Simulation summary

Q: What does r2SCAN give for the (221) surface of NdMn4Si2 (P42/mnm)?
A: The surface formation energy is 1.53 J m⁻².

Task: estimate the r2SCAN+rVV10 result for HfS3 (hafnium trisulfide) (P2_1/m).
Answer: net magnetization 0.00 μB per atom

Task: estimate the r2SCANh result for O32 Sn4 Sr23 V1 (Cmmm).
Answer: volumetric mass density 4.98 g/cm^3 and formation energy ΔE_cp relative to the most competing phases 75 meV per atom

Task: estimate the r2SCAN result for Al4 In1 Sb5 (I-4).
Answer: E_f -0.27 eV per atom

Q: What does r2SCAN give for the (1 0 0) surface plane of half-Heusler LaPdBi (remark: on (100), S next to La and Pd, H to Pd)?
A: The dissociation barrier of adsorbed H2S (r2SCAN) is 0.10 eV and the E_TS for H2S dissociation in r2SCAN is -0.467 eV.

Q: What does r2SCAN give for neutral V(O) in Ir2 O6 Sc1 (P-31m) (oxygen chemical potential at its upper limit)?
A: The E_f is 2.93 eV.

Q: What does HSE06 give for Sc2GeO5 (C2/c)?
A: The computed energy gap is 6.12 eV.

Q: What does r2SCAN give for the (30-34) surface of Zr5Al4 (P63/mcm)?
A: The surface formation energy is 1.84 J m⁻².

Task: estimate the r2SCAN+rVV10 result for Bi2 La5 Sb2 (Cmce).
Answer: E_f -1.24 eV per atom

Task: estimate the r2SCAN result for NbPd6In (P4/mmm).
Answer: shear modulus G 80 GPa and Young's modulus E 209 GPa

Q: What does r2SCAN+rVV10 give for Hf2Se (dihafnium selenide) (P4/nmm)?
A: The shear modulus G is 55 GPa and the Young's modulus E is 142 GPa.

Q: What does r2SCAN give for the (1 0 3) surface plane of Co1 Ga1 H1 Nd1 (P4/nmm)?
A: The E_vac − E_F is 3.70 eV.

Task: estimate the r2SCAN+rVV10 result for the (0001) surface plane of Bi2 Ca1 Te4 (R-3m).
Answer: surface formation energy 0.15 J m⁻²

Task: estimate the BEEF-vdW, on RPBE's structures result for the (1 1 1) surface plane of Ir (iridium).
Answer: ΔE_ads of H* (DFT, BEEF-vdW) -0.27 eV, ΔE_ads of O* (DFT, BEEF-vdW) 0.69 eV and E_ads(H) − E_ads(O) (BEEF-vdW) -0.96 eV

Q: What does r2SCAN+rVV10 give for Sc6In2O (Fm-3m)?
A: The largest atom-resolved magnetic moment is 0.29 μ_B, the net magnetization is 0.25 T, the absolute spin polarisation at the Fermi level is 73 % and the energy of the lowest non-ferromagnetic order relative to the ferromagnetic state is 15 meV per magnetic atom.

Task: estimate the r2SCAN result for Hg1 La3 (P6_3/mmc).
Answer: elongation ratio of the Wulff shape 1.05, Wulff shape flatness 1, average surface energy γ_avg of the Wulff particle 0.786 J m⁻², formation energy E_f of 5 nm NPs -0.066 eV per atom and degree of sphericity of the equilibrium crystal habit 0.97

Task: estimate the r2SCAN result for the (0 1 0) surface plane of Ag1 Mg15 O48 Si16 (Cmm2).
Answer: surface formation energy 0.82 J m⁻²

Task: estimate the HSE06 result for La2O2Te (lanthanum oxytelluride) (I4/mmm).
Answer: computed smallest direct gap 3.06 eV and computed band gap including spin-orbit coupling 2.58 eV

Q: What does r2SCAN give for S(i) in Ge3 Ni5 (C2/c) (remark: with the framework broken)?
A: The binding energy E_b of one inserted S atom is -1.88 eV.

Task: estimate the HSEsol result for Ge26 Sr1 Te27 (Fm-3m).
Answer: E_f -0.10 eV per atom

Task: estimate the HSE06 (on a learned potential's structures, which DFT didn't relax again where its forces were small, with any size correction from that potential's own relaxations, and in HSE06's lattice) result for Cr1 O6 Sb1 Ti1 (P4_2nm).
Answer: HSE06 migration barrier of interstitial Cu along the lowest-energy path 1.057 eV

Q: What does r2SCAN+U give for La2NiIrO6 (P21/c)?
A: The largest atom-resolved magnetic moment is 1.66 μ_B, the net magnetization is 0.09 T and the energy of the lowest non-ferromagnetic order relative to the ferromagnetic state is -8 meV per magnetic atom.

Q: What does r2SCAN+rVV10 give for Co1 Cu1 Ge2 Zr2 (Pmc2_1)?
A: The B_0 is 150 GPa.

Task: estimate the r2SCAN result for Sc1 Si5 Sn18 Zr30 (R-3m).
Answer: shear modulus G 71 GPa and Young's modulus E 176 GPa